According to transition-state theory on rev-vdW-DF2//r2SCAN+rVV10 (no better than guessing on published processes), the initial uptake of MoCl5 after the inhibitor (dimethylamino)trimethylsilane (100 Pa; a layer with a one-molecule gap in each cell wherever it stays) on bare TiC(100) versus amorphous SiO2 with 4.1 OH per nm² (precursor at 10 Pa) (remark: this method missed its lab check on sticking probabilities; first steps on ideal surfaces, not a film's selectivity; one patch of a glass that a learned potential made; the slab has a lower form; this approach missed its lab check on selectivity) has a log₁₀(r(TiC(100))/r(SiO2)), T = 250 °C of 8.4.